{"formula": "monoclinic IGZO", "sg": "P2/m", "case": "oxygen–gallium divacancy (Va(O)–Va(Ga)), ordered cation arrangement, most stable geometry at each charge q", "xc": "DD-r²SCAN", "remark": "not checked against measurements", "(0/-) charge transition level above the VBM [eV]": 1.77, "d(E_T − E_V)/dp, 0/-1 level [meV/GPa]": -5, "pressure coefficient of the depth of the (0/-1) charge transition level below the conduction band edge [meV/GPa]": 28}
{"formula": "α-aluminum oxide", "sg": "R3̄c", "case": "Hg at the Al position (Hg(Al)), energetically preferred configuration in each charge state", "xc": "DFT-r2SCAN", "remark": "not checked against measurements", "(0/-) charge transition level above the VBM [eV]": 1.36, "d(E_T − E_V)/dp, 0/-1 level [meV/GPa]": 8, "pressure coefficient of the depth of the (0/-1) charge transition level below the conduction band edge [meV/GPa]": 41}
{"formula": "monoclinic HfO2", "sg": "P21/c", "case": "interstitial Mg", "xc": "r²SCAN with HSE06 band edges + a polaron self-interaction correction", "remark": "the carriers may be the host's own; a lower state may be missing; the host's gap may be too narrow; the carriers probably lie mostly on the host's atoms", "(2+/+) charge transition level above the VBM [eV]": 4.81, "(2+/+) charge transition level below the CBM [eV]": 0.87}
{"formula": "silicon", "case": "substitutional Ag atom (Ag(Si)), energetically preferred configuration in each charge state", "xc": "DD-r²SCAN", "remark": "the spin is unsure", "(-/2-) charge transition level above the VBM [eV]": 1.10, "d(E_T − E_V)/dp, -1/-2 level [meV/GPa]": 5, "pressure coefficient of the depth of the (-1/-2) charge transition level below the conduction band edge [meV/GPa]": -22}
{"formula": "gallium arsenide", "case": "As on the Ga site (As(Ga)), energetically preferred configuration in each charge state", "xc": "DD-r²SCAN", "(+/0) charge transition level above the VBM [eV]": 0.80, "d(E_T − E_V)/dp, +1/0 level [meV/GPa]": 17, "pressure coefficient of the depth of the (+1/0) charge transition level below the conduction band edge [meV/GPa]": 97}
{"formula": "cubic yttria", "sg": "Ia3̄", "case": "Pt at the Y position (Pt(Y)), 24d Wyckoff site with 6 oxygen neighbors, average site–O distance 2.28 Å", "xc": "r²SCAN with HSE06 band edges", "remark": "spin-orbit coupling matters here, and is left out; less sure for a partly filled d or f shell; the carriers may be the host's own; a charge may not be stable; the host's gap may be too narrow", "(3+/2+) charge transition level above the VBM [eV]": 0.39, "(3+/2+) charge transition level below the CBM [eV]": 5.26}
{"formula": "Se on Mo's site in free-standing monolayer MoSSe (Janus 2H)", "xc": "dielectric-dependent range-separated hybrid r²SCAN", "remark": "such values missed their lab check", "(+/0) charge transition level above the VBM [eV]": 0.57, "(+/0) charge transition level below the CBM [eV]": 2.02, "vacuum-aligned ε(+1/0) [eV]": -5.76, "(0/-) charge transition level above the VBM [eV]": 1.65, "(0/-) charge transition level below the CBM [eV]": 0.94, "vacuum-aligned ε(0/-1) [eV]": -4.68}
{"formula": "Cl_S defect in a free-standing 1T-PtS₂ monolayer", "xc": "DFT-HSE06", "remark": "such values missed their lab check", "(+/0) charge transition level above the VBM [eV]": 1.33, "(+/0) charge transition level below the CBM [eV]": 1.36, "vacuum-aligned ε(+1/0) [eV]": -5.68, "(0/-) charge transition level above the VBM [eV]": 2.39, "(0/-) charge transition level below the CBM [eV]": 0.29, "vacuum-aligned ε(0/-1) [eV]": -4.62}
{"formula": "zinc-blende Ge₀.₅Si₀.₅", "case": "H at an interstitial site (Hᵢ)", "xc": "DD-RSH-CAM", "remark": "this method missed its lab check", "(+/-) charge transition level above the VBM [eV]": 0.44, "(+/-) charge transition level below the CBM [eV]": 0.57}
{"formula": "2H-MoSe2", "sg": "P63/mmc", "case": "F on Se's site", "xc": "G0W0 from r²SCAN + r²SCAN+rVV10 relaxation energies", "remark": "not converged with the cell's size; not checked against measurements", "(+/0) charge transition level above the VBM [eV]": 0.74}
{"formula": "ScAl7N8", "sg": "Cm", "case": "Sb on Al's site, an ordered alloy, on the 2a site with 4 N neighbours at a mean 1.91 Å", "xc": "DFT-HSE06", "remark": "the host's gap may be too narrow", "(2+/0) charge transition level above the VBM [eV]": 2.99, "(2+/0) charge transition level below the CBM [eV]": 2.38}
{"formula": "2H-tungsten disulfide", "case": "Rh at the W position (Rh(W))", "xc": "G0W0 from r²SCAN + r²SCAN+rVV10 relaxation energies", "remark": "less sure for a partly filled d or f shell; not converged with the cell's size; not checked against measurements", "(+/0) charge transition level above the VBM [eV]": 0.12, "(0/-) charge transition level above the VBM [eV]": 0.81}